Computed values

W₇Co₆ (R3̄m, no. 166) by EAM (force field) -> mean atomic volume 14 A^3/atom